Within r²SCAN with semicore states, an O atom (bonded to 3 Ga at 1.88 to 1.90 Å) in amorphous Ga2O3 (a-Ga2O3) (quenched, defect-free, sample ID 3) (remark: such values missed their lab check; a learned potential made the glass) is found to have a ¹⁷O NMR quadrupolar coupling parameter C_Q of 6.37 MHz.
Within r²SCAN with semicore states, an O atom (bonded to 2 In and 1 Ga at 1.78 to 2.08 Å) in a-InGaO (In:Ga = 3:1) (quenched, defect-free, sample ID 4) (remark: such values missed their lab check; a learned potential made the glass) is found to have a ¹⁷O NMR quadrupolar coupling parameter C_Q of 5.77 MHz.
Within LAK on r²SCAN geometries, an O atom (bonded to 3 In and 1 Ga; 3.31 Å from the defect) at an O vacancy (charge 0; the missing O was bonded to 2 In and 2 Zn; nearest metals In at 1.6 Å, Zn at 1.8 Å, Zn at 2.1 Å, In at 2.3 Å and Ga at 3.7 Å) in amorphous oxide with a metal composition of In:Ga:Zn = 5:1:6 (remark: such values missed their lab check; a learned potential made the glass) is found to have a ¹⁷O NMR quadrupolar coupling parameter C_Q of 2.16 MHz.
An O atom (bonded to 2 In and 1 Ga; 2.93 Å from the defect) at an O vacancy (charge +2; the missing O was bonded to 1 In and 3 Zn; nearest metals Zn at 2.1 Å, In at 2.2 Å, Zn at 2.7 Å, Zn at 2.8 Å and Ga at 3.3 Å) in amorphous InGaZnO4 of low density (5.53 g/cm³) was studied in DFT-r2SCAN (remark: such values missed their lab check; a learned potential made the glass), where its ¹⁷O NMR quadrupolar coupling parameter C_Q equals 5.34 MHz and its EFG asymmetry parameter η equals 0.34.
An O atom (bonded to 2 In and 2 Ga at 1.89 to 2.40 Å) in amorphous oxide with a metal composition of In:Ga:Zn = 2:3:1 (quenched, defect-free, sample ID 1) was studied in DFT-r2SCAN (remark: such values missed their lab check; a learned potential made the glass), where its ¹⁷O NMR quadrupolar coupling parameter C_Q equals -3.69 MHz and its EFG asymmetry parameter η equals 0.83.
Within DFT-r2SCAN, an O atom (bonded to 2 In and 1 Zn; to 3 In and 1 Zn without the defect; 2.44 Å from the defect) at an O vacancy holding one H (charge +1; as H on metal; the missing O was bonded to 2 In and 1 Zn; nearest metals Zn at 1.8 Å, In at 2.1 Å, Zn at 2.7 Å, In at 2.7 Å and Zn at 2.9 Å) in a-InZnO (In:Zn = 1:3) (remark: such values missed their lab check; a learned potential made the glass; includes a lasting rearrangement of the glass) is found to have a ¹⁷O NMR quadrupolar coupling parameter C_Q of 3.75 MHz and an EFG asymmetry parameter η of 0.49.
An O atom (bonded to 1 In, 1 Ga and 1 Zn; to 2 In, 1 Ga and 1 Zn without the defect; 3.19 Å from the defect) at an O vacancy (charge +2; the missing O was bonded to 2 In and 2 Zn; nearest metals Zn at 2.3 Å, In at 2.5 Å, Zn at 2.6 Å, In at 3.1 Å and In at 3.3 Å) in amorphous oxide with a metal composition of In:Ga:Zn = 4:2:3 was studied in DFT-r2SCAN (remark: such values missed their lab check; a learned potential made the glass), where its ¹⁷O NMR quadrupolar coupling parameter C_Q equals 5.56 MHz and its EFG asymmetry parameter η equals 0.57.
An O atom (bonded to 3 In and 1 Zn; 3.57 Å from the defect) at interstitial H (charge +1; as a hydroxyl; nearest metals In at 2.7 Å, Ga at 2.7 Å, In at 2.7 Å, In at 2.8 Å and In at 2.9 Å) in amorphous oxide with a metal composition of In:Ga:Zn = 4:1:1 was studied in HSE06 on r²SCAN geometries (remark: such values missed their lab check; a learned potential made the glass), where its ¹⁷O NMR quadrupolar coupling parameter C_Q equals -1.93 MHz.
Within LAK on r²SCAN geometries, an O atom (neighbours Ga at 1.85 Å (which has 4 O), Ga at 1.88 Å (4 O), In at 2.12 Å (5 O); 3.12 Å from the defect) at an O vacancy (charge +2; the missing O was bonded to 1 In and 2 Ga; nearest metals Ga at 2.2 Å, In at 2.6 Å, Ga at 3.0 Å, Zn at 3.4 Å and In at 3.5 Å) in amorphous In-Ga-Zn oxide (In:Ga:Zn = 1:3:2) (remark: such values missed their lab check; a learned potential made the glass; includes a lasting rearrangement of the glass) is found to have a ¹⁷O NMR quadrupolar coupling parameter C_Q of 3.73 MHz and an EFG asymmetry parameter η of 0.16.
An O atom (bonded to 1 Ga and 3 Zn at 1.85 to 2.24 Å) in amorphous In-Ga-Zn oxide (In:Ga:Zn = 1:1:2) (defect-free, quenched sample 6) was studied in r²SCAN with semicore states (remark: such values missed their lab check; a learned potential made the glass), where its ¹⁷O NMR quadrupolar coupling parameter C_Q equals -2.79 MHz.
Within HSE06 on r²SCAN geometries, an O atom (bonded to 4 In; 3.28 Å from the defect) at interstitial H (charge +1; as a hydroxyl; nearest metals In at 2.5 Å, In at 2.7 Å, Ga at 2.7 Å, In at 2.8 Å and In at 2.9 Å) in amorphous oxide with a metal composition of In:Ga:Zn = 10:1:1 (remark: such values missed their lab check; a learned potential made the glass; includes a lasting rearrangement of the glass; the sign means little, as η is near 1) is found to have a ¹⁷O NMR quadrupolar coupling parameter C_Q of 1.82 MHz.
Within DFT-r2SCAN, an O atom (bonded to 4 In; 2.66 Å from the defect) at interstitial H (charge +1; as a hydroxyl; nearest metals In at 2.6 Å, In at 2.7 Å, In at 2.7 Å, In at 2.8 Å and In at 3.0 Å) in a-InZnO (In:Zn = 5:1) (remark: such values missed their lab check; a learned potential made the glass) is found to have a ¹⁷O NMR quadrupolar coupling parameter C_Q of -2.60 MHz and an EFG asymmetry parameter η of 0.72.
An O atom (bonded to 2 In and 2 Zn at 1.98 to 2.17 Å) in amorphous In-Ga-Zn oxide (In:Ga:Zn = 5:1:3) (defect-free, quenched sample 2) was studied in DFT-r2SCAN (remark: such values missed their lab check; a learned potential made the glass), where its ¹⁷O NMR quadrupolar coupling parameter C_Q equals -0.76 MHz and its EFG asymmetry parameter η equals 0.60.
An O atom (bonded to 2 In, 1 Ga and 1 Zn; 3.38 Å from the defect) at interstitial H (charge -1; as a hydroxyl; nearest metals In at 2.5 Å, In at 2.7 Å, Zn at 2.8 Å, Zn at 2.8 Å and In at 2.9 Å) in amorphous oxide with a metal composition of In:Ga:Zn = 2:1:1 was studied in LAK on r²SCAN geometries (remark: such values missed their lab check; a learned potential made the glass; the structure isn't a minimum in HSE06; metals trap two of the electrons, and in HSE06 such forms are almost never as stable as charge +1; includes a lasting rearrangement of the glass), where its ¹⁷O NMR quadrupolar coupling parameter C_Q equals 1.62 MHz.
Within HSE06 on r²SCAN geometries, an O atom (bonded to 2 In and 1 Ga at 1.96 to 2.09 Å) in amorphous oxide with a metal composition of In:Ga:Zn = 3:2:1 (quenched, defect-free, sample ID 1) (remark: such values missed their lab check; a learned potential made the glass) is found to have a ¹⁷O NMR quadrupolar coupling parameter C_Q of 5.07 MHz.
An O atom (bonded to 2 In and 1 Ga; 3.54 Å from the defect) at interstitial H (charge -1; as a hydroxyl; nearest metals Zn at 2.3 Å, Ga at 2.4 Å, Zn at 2.7 Å, In at 2.8 Å and Ga at 2.8 Å) in amorphous oxide with a metal composition of In:Ga:Zn = 3:1:2 was studied in HSE06 on r²SCAN geometries (remark: such values missed their lab check; a learned potential made the glass; it may ionize in a larger cell; metals trap two of the electrons, and in HSE06 such forms are almost never as stable as charge +1; includes a lasting rearrangement of the glass), where its ¹⁷O NMR quadrupolar coupling parameter C_Q equals -2.77 MHz.